Simulation summary

## wurtzite AlN, B–vacancy complex (BAl–VAl), ground-state configuration in each charge state
DD-r²SCAN results
remark: not checked against measurements
transition level above valence band (-1/-2): 2.97 eV
pressure coefficient of the transition level's height above the valence band (-1/-2): 10 meV/GPa
pressure coefficient of the transition level's depth below the conduction band (-1/-2): 33 meV/GPa

## Ti substituting for Mo adjacent to V_Te in free-standing monolayer 2H-MoTe2
dielectric-dependent range-separated hybrid r²SCAN results
remark: such values missed their lab check
transition level above valence band (+1/0): 0.23 eV
transition level below conduction band (+1/0): 1.67 eV
transition level relative to the vacuum level (+1/0): -5.17 eV
transition level above valence band (0/-1): 0.91 eV
transition level below conduction band (0/-1): 1.00 eV
transition level relative to the vacuum level (0/-1): -4.49 eV

## 3C-SiC (F-43m), Cl on C's site
r²SCAN with HSE06 band edges results
remark: an unsure finite-size correction
transition level above valence band (+3/+2): 1.45 eV
transition level below conduction band (+3/+2): 0.78 eV

## Ga_Sn defect in a free-standing 1T-SnS2 monolayer
dielectric-dependent range-separated hybrid r²SCAN results
remark: one charge is never the lowest in HSE06 (negative U); such values missed their lab check
transition level above valence band (+1/0): 1.86 eV
transition level below conduction band (+1/0): 1.73 eV
transition level relative to the vacuum level (+1/0): -6.17 eV
transition level above valence band (0/-1): 1.30 eV
transition level below conduction band (0/-1): 2.28 eV
transition level relative to the vacuum level (0/-1): -6.72 eV

## bixbyite In2O3, interstitial Cl atom (Cl_{i})
G0W0 from r²SCAN + r²SCAN relaxation energies results
remark: a lower state may be missing; an unsure finite-size correction; the host's gap may be too narrow; a doubtful quasiparticle; not converged with the cell's size; not checked against measurements
transition level above valence band (+3/+1): 0.31 eV

## B-Ta2O5 (C2/c), interstitial C atom (C_{i})
DD-RSH-CAM results
remark: a lower state may be missing; this method missed its lab check
transition level above valence band (+4/0): 4.24 eV
transition level below conduction band (+4/0): 1.41 eV

## α-Si3N4 (P31c), N-site P (PN), Wyckoff 6c, CN = 3 (Si), d_avg = 1.73 Å
DD-RSH-CAM results
remark: a charge may not be stable; the carriers may be the host's own
transition level above valence band (-2/-4): 7.14 eV
transition level below conduction band (-2/-4): 0.11 eV

## InAl7N8 (Cm), Nb on In's site, an ordered alloy
DFT-HSE06 results
remark: less sure for a partly filled d or f shell; the host's gap may be too narrow
transition level above valence band (+2/+1): 2.80 eV
transition level below conduction band (+2/+1): 1.75 eV
transition level above valence band (+1/0): 3.57 eV
transition level below conduction band (+1/0): 0.98 eV

## monoclinic ZrO2, Zr-site Pd (PdZr)
G0W0 from r²SCAN + r²SCAN relaxation energies results
remark: less sure for a partly filled d or f shell; an unsure finite-size correction; the host's gap may be too narrow; not converged with the cell's size; not checked against measurements
transition level above valence band (-3/-4): 4.76 eV

## N occupying the oxygen site in amorphous 3:1:1 In-Ga-Zn oxide, O site originally coordinated by three In atoms at 2.06, 2.06 and 2.17 Å
DFT-r2SCAN results
remark: a learned potential made the glass; not checked against measurements, and a related check on crystals missed; one site in one model
transition level above valence band (+1/-1): 0.86 eV

## 1T-HfS2 (P-3m1), interstitial Mg
DD-RSH-CAM + a hydrogenic model with r²SCAN's band mass results
remark: a lower state may be missing; this method missed its lab check
transition level above valence band (+2/+1): 1.95 eV
transition level below conduction band (+2/+1): 0.10 eV
transition level above valence band (+1/0): 2.02 eV
transition level below conduction band (+1/0): 0.02 eV

## alpha-Al2O3 (R-3c), C on Al's site
G0W0 from r²SCAN + r²SCAN relaxation energies results
remark: the host's gap may be too narrow; not converged with the cell's size; not checked against measurements
transition level above valence band (+1/0): 5.41 eV
transition level above valence band (0/-1): 6.08 eV
transition level above valence band (-1/-2): 6.55 eV

## interstitial O in amorphous In-Ga-Zn-O with an In:Ga:Zn atomic ratio of 5:1:3, site of a peroxide dumbbell at defect charge 0, one O lying 1.97 Å from Zn and 2.35 Å from In, its partner 2.11 and 2.16 Å from two In atoms
DFT-HSE06 results
remark: a learned potential made the glass; not checked against measurements, and a related check on crystals missed; one site in one model
transition level above valence band (0/-2): 1.48 eV

## YAG (Y3Al5O12) (Ia-3d), O-site Si (SiO)
DFT-HSE06 results
remark: the host's gap may be too narrow
transition level above valence band (+4/+2): 3.80 eV
transition level below conduction band (+4/+2): 2.49 eV
transition level above valence band (+2/0): 4.50 eV
transition level below conduction band (+2/0): 1.79 eV
transition level above valence band (0/-2): 5.25 eV
transition level below conduction band (0/-2): 1.05 eV

## 2H-WSe2 (P63/mmc), W-site Ni (NiW)
r²SCAN+rVV10 with HSE06 band edges results
remark: less sure for a partly filled d or f shell; this method missed its lab check
transition level above valence band (+1/0): 0.17 eV
transition level below conduction band (+1/0): 1.33 eV
transition level above valence band (0/-1): 0.71 eV
transition level below conduction band (0/-1): 0.80 eV

## monoclinic HfO2, O-site Si (SiO), Wyckoff 4e, neighbour shell 3 × Hf + 1 × O, d_avg = 2.19 Å
DFT-HSE06 results
remark: the host's gap may be too narrow
transition level above valence band (+4/+2): 3.35 eV
transition level below conduction band (+4/+2): 2.34 eV
transition level above valence band (+2/0): 4.30 eV
transition level below conduction band (+2/0): 1.38 eV
transition level above valence band (0/-2): 4.76 eV
transition level below conduction band (0/-2): 0.92 eV

## an extra Mg atom in amorphous SiO2 of ordinary density, built by bond switching, mean over cells' lowest sites
HSE06 on r²SCAN geometries results
remark: not checked against measurements; the glass is a bond-switching model
transition level above valence band (+2/0): 4.39 eV

## additional Al atom in BPSG containing three B and two P atoms for every 14 Si atoms, ground-state site in each structural model, averaged over models
HSE06 on r²SCAN geometries results
remark: not checked against measurements; the glass is a bond-switching model
transition level above valence band (+3/+1): 1.57 eV
transition level above valence band (+1/0): 4.50 eV

## α-quartz SiO2 (P3221), S on O's site next to a vacancy of O, net spin 1 μB at charge +1 and 0 μB at charge 0, in a metastable form at charge 0
DFT-HSE06 results
remark: one charge is never the lowest (negative U)
transition level above valence band (+1/0): 4.86 eV
transition level below conduction band (+1/0): 2.97 eV

## β-Ga2O3 (C2/m), F–N complex (FO–NO), ground-state configuration in each charge state
DD-r²SCAN results
remark: the pair may not be bound; not checked against measurements
transition level above valence band (+2/+1): 1.58 eV
pressure coefficient of the transition level's height above the valence band (+2/+1): -11 meV/GPa
pressure coefficient of the transition level's depth below the conduction band (+2/+1): 56 meV/GPa

## Re_Zr defect in a free-standing 1T-ZrSe2 monolayer
DFT-HSE06 results
remark: a charge is only barely stable; such values missed their lab check
transition level above valence band (0/-1): 1.11 eV
transition level below conduction band (0/-1): 0.10 eV
transition level relative to the vacuum level (0/-1): -5.07 eV
transition level above valence band (-1/-2): 1.41 eV
transition level below conduction band (-1/-2): -0.20 eV
transition level relative to the vacuum level (-1/-2): -4.77 eV

## S-site Nb in free-standing 2H-WS2 single layer
dielectric-dependent range-separated hybrid r²SCAN results
remark: such values missed their lab check
transition level above valence band (+1/0): 1.11 eV
transition level below conduction band (+1/0): 1.82 eV
transition level relative to the vacuum level (+1/0): -5.32 eV
transition level above valence band (0/-1): 2.66 eV
transition level below conduction band (0/-1): 0.27 eV
transition level relative to the vacuum level (0/-1): -3.78 eV

## added Zn atom in a-SiCN:H (H content 21 at.%), ground-state site in each structural model, averaged over models
DD-PBE0 on r²SCAN geometries results
remark: not checked against measurements; the glass is a bond-switching model; the guest binds to a flaw of the glass in some cells
transition level above valence band (+2/0): 1.48 eV

## zincblende BP, B-site La (LaB)
DD-RSH-CAM results
remark: not converged with the cell's size; less sure for a partly filled d or f shell
transition level above valence band (+1/0): 0.54 eV
transition level below conduction band (+1/0): 1.41 eV

## wurtzite BeO (P63mc), Li on Be's site
DFT-HSE06 results
remark: a lower state may be missing; the host's gap may be too narrow; not checked against measurements
transition level above valence band (+1/0): 0.23 eV
transition level below conduction band (+1/0): 9.33 eV
transition level above valence band (0/-1): 0.81 eV
transition level below conduction band (0/-1): 8.76 eV

## a vacancy of S beside a vacancy of S in the same plane in free-standing monolayer 1T-PtS2
DFT-HSE06 results
remark: the defect holds the carrier little better than the perfect sheet does; an unsure charge correction; such values missed their lab check
transition level above valence band (+2/+1): -0.19 eV
transition level below conduction band (+2/+1): 2.88 eV
transition level relative to the vacuum level (+2/+1): -7.21 eV

## anatase TiO2 (I41/amd), Al–N complex (AlTi–NO), ground-state configuration in each charge state
DFT-HSE06 results
remark: the pair may not be bound; not checked against measurements
transition level above valence band (+1/-2): 2.41 eV
pressure coefficient of the transition level's height above the valence band (+1/-2): -20 meV/GPa
pressure coefficient of the transition level's depth below the conduction band (+1/-2): 19 meV/GPa

## InGaZnO4 (P2/m), O-site S (SO), ordered cations, at the O site with nearest neighbours 3 In + 1 Zn (d_avg = 2.12 Å), spin moment 0 μB in the +4 charge state and 1 μB in the +3 charge state
HISS results
remark: it has rearranged away from the named sites; one charge is never the lowest (negative U); an unsure charge correction; this method missed its lab check
transition level above valence band (+4/+3): 2.72 eV
transition level below conduction band (+4/+3): 1.33 eV

## complex of Pt_Mo and a nearby H adatom in unsupported monolayer 2H-MoS2
r²SCAN+rVV10+SOC results
remark: such values missed their lab check
transition level above valence band (+2/+1): -0.63 eV
transition level below conduction band (+2/+1): 2.36 eV
transition level relative to the vacuum level (+2/+1): -6.75 eV
transition level above valence band (+1/0): 0.42 eV
transition level below conduction band (+1/0): 1.31 eV
transition level relative to the vacuum level (+1/0): -5.70 eV

## GaAl7N8 (Cm), Al-site As (AsAl), ordered compound, not a random alloy, Wyckoff site 2a, 4 × N at d_avg = 1.90 Å
r²SCAN with HSE06 band edges results
remark: the host's gap may be too narrow
transition level above valence band (+2/0): 3.14 eV
transition level below conduction band (+2/0): 2.09 eV

## ceria (CeO2), O-site As (AsO)
DFT-HSE06 results
remark: r2SCAN misplaces the host's 4f levels; the host's gap may be too narrow; not checked against measurements
transition level above valence band (+5/+3): 2.81 eV
transition level below conduction band (+5/+3): 0.82 eV

## ScAl7N8 (Cm), Sc-site Ti (TiSc), alloy with an ordered atomic arrangement
DD-RSH-CAM results
remark: less sure for a partly filled d or f shell; this method missed its lab check
transition level above valence band (+1/0): 4.16 eV
transition level below conduction band (+1/0): 1.85 eV
transition level above valence band (0/-1): 5.67 eV
transition level below conduction band (0/-1): 0.34 eV